Within HSE06 hybrid DFT, a neutral Ba vacancy (site 1 of 2) in Ba3Fe2InO9 (P-3m1) (30-atom cell) is found to have a total spin moment per cell of 16.62 μB and a maximum local spin moment of 3.428 μB.
Within DFT (PBEsol), Mn_{Ag} in Ag3NO3Se (R3c, rhombohedral) (1 in 12) (remark: doubtful: the moment doesn't fit the electron count, so bands are partly filled on this k-mesh) is found to have a total spin moment per cell of 4.929 μB and a maximum local spin moment of 3.955 μB.
Bi substituting for Sn in 2H-SnS2 (P-3m1) (1 in 9) was studied in r2SCAN+D3(BJ) (remark: doubtful), where its total spin moment per cell equals 0.924 μB.
Within SCAN+rVV10, Bi_{Ge} in BaGeO5Zr (C2/c, monoclinic) (1 in 4) is found to have a total spin moment per cell of 1 μB and a maximum local spin moment of 0.218 μB.
Within HISS, neutral Vac_{Mn} in MnTe4Ti (P-3m1, trigonal) (24-atom cell) is found to have a total spin moment per cell of 5.776 μB and a maximum local spin moment of 3.976 μB.
Within DFT (PBEsol), neutral Na_{Ca} in Br2CaClNa (Cmcm, orthorhombic) (30-atom cell) (remark: doubtful: the moment doesn't fit the electron count, so bands are partly filled on this k-mesh) is found to have a total spin moment per cell of 0.837 μB and a maximum local spin moment of 0.111 μB.
N_{O} (1-fold site) in MoO5P (P4/n, tetragonal) (10% N) was studied in DFT-LDA, where its total spin moment per cell equals 1 μB and its maximum local spin moment equals 0.614 μB.
AlCo4Sc (F-43m, cubic) was studied in DFT (PBEsol), where its total spin moment per cell equals 12.53 μB and its maximum local spin moment equals 0.885 μB.